Task: estimate the r²SCAN result for HfCoPt6 (Fm-3m).
Answer: ρ 19.01 g cm⁻³, formation energy with respect to competing phases 41 meV per atom, atomization energy per atom 6.25 eV/atom and density of states at the Fermi level 0.74 per eV per atom

Task: estimate the r2SCAN+U result for V7SiO20 (P1) (no spin).
Answer: ρ 3.05 g cm⁻³

Q: What does r²SCAN give for Mg2ZnO3 (Immm)?
A: The ρ is 4.77 g cm⁻³, the formation energy with respect to competing phases is 30 meV per atom and the atomization energy per atom is 4.73 eV/atom.

Q: What does r2SCAN+rVV10 give for AlSi3C3NF (P-3m1)?
A: The ρ is 3.11 g cm⁻³, the formation energy with respect to competing phases is 151 meV per atom and the atomization energy per atom is 6.18 eV/atom.

Task: estimate the r²SCAN result for α-Zn3P2 (P42/nmc).
Answer: ρ 4.69 g cm⁻³, formation energy with respect to competing phases -73 meV per atom and atomization energy per atom 2.51 eV/atom
When Zn3P2 (P42/nmc) is measured, the density is 4.55 g/cm³ (tetragonal D5_9 type).

Task: estimate the r²SCAN result for Ru3Pt (R-3m) (non-spin-polarized).
Answer: ρ 14.82 g cm⁻³, atomization energy per atom 6.13 eV/atom and density of states at the Fermi level 1.012 per eV per atom

Task: estimate the r²SCAN result for Nb5C6 (Cmmm).
Answer: ρ 6.76 g cm⁻³, formation energy with respect to competing phases 383 meV per atom, atomization energy per atom 7.27 eV/atom and density of states at the Fermi level 0.41 per eV per atom

Task: estimate the r2SCAN+rVV10 result for CrTeO6 (P21).
Answer: ρ 4.42 g cm⁻³, formation energy with respect to competing phases 57 meV per atom and atomization energy per atom 4.21 eV/atom

Q: What does r²SCAN give for Sc2Zr3N6 (C2/m)?
A: The ρ is 5.26 g cm⁻³, the formation energy with respect to competing phases is 76 meV per atom and the atomization energy per atom is 6.76 eV/atom.

Task: estimate the r2SCAN+rVV10 result for Sc4BiSb3 (Pm-3m).
Answer: ρ 6.12 g cm⁻³, formation energy with respect to competing phases 7 meV per atom, atomization energy per atom 4.53 eV/atom and density of states at the Fermi level 0.15 per eV per atom

Task: estimate the r²SCAN result for Zr31RuO64 (P-42m).
Answer: ρ 6.09 g cm⁻³, formation energy with respect to competing phases 44 meV per atom and atomization energy per atom 7.41 eV/atom

Task: estimate the r²SCAN result for Rb3Ti8O8N4 (P-3m1).
Answer: ρ 4.77 g cm⁻³, formation energy with respect to competing phases 39 meV per atom, atomization energy per atom 6.03 eV/atom and density of states at the Fermi level 0.31 per eV per atom